DFT results

AlTa₃N₆ in P2₁/m was studied in r²SCAN, where its density equals 11.08 g/cc, its energy above the convex hull of competing phases equals 258 meV/atom, its cohesive energy E_c equals 6.71 eV atom⁻¹ and its N(E_F) equals 0.05 per eV per atom.
Within r2SCAN+rVV10, MgAl₂Se₄ in I4̄ is found to have a total magnetic moment per atom of 0.00 μB per atom.
Within r2SCAN+U, TiNb₂O₄ in Pm (remark: the magnetic order is undecided) is found to have a total magnetic moment per atom of 0.10 μB per atom.
Within r2SCAN+rVV10, ZnBeSe₂ in P4̄m2 is found to have a density of 4.91 g/cc, an energy above the convex hull of competing phases of 26 meV/atom and a cohesive energy E_c of 3.60 eV atom⁻¹.
Within r²SCAN, the (201) surface of Fe4AlGeO8 in P213 (remark: may be polar) is found to have a surface energy σ of 1.11 J m⁻².
The (10-12) surface of SrIn2Ge6As2 in P-3m1 was studied in r²SCAN, where its surface energy σ equals 0.79 J m⁻².
Within r²SCAN, the (0001) surface of Li2Mg3VMo6N12 in P-31m is found to have a surface energy σ of 2.04 J m⁻².
Bi2S6O21 in P-1 was studied in r2SCAN+rVV10, where its bulk modulus K equals 37 GPa.
Mn₃Sc₂In₆Al₁₃O₃₆ in Cm was studied in r²SCAN, where its mean atomic volume equals 10.3 A^3/atom.
CaCuO2 in C2/m was studied in r2SCAN+U, where its formation energy per atom equals -2.02 eV atom⁻¹.
Within r²SCAN, BaZr₄Si₂ in Pbcm (remark: the magnetic order is undecided) is found to have a maximum magnetic moment on an individual atom of 0.35 μB, a spontaneous magnetization of 0.03 T, a modulus of the electron spin polarization P(E_F) of 2 % and a ferromagnetic stabilization energy relative to the lowest competing magnetic order of 0.0 meV per magnetic atom.
La12Cu5AlSi3Se9S19 in P1 was studied in rev-vdW-DF2, where its mean atomic volume equals 22.9 A^3/atom.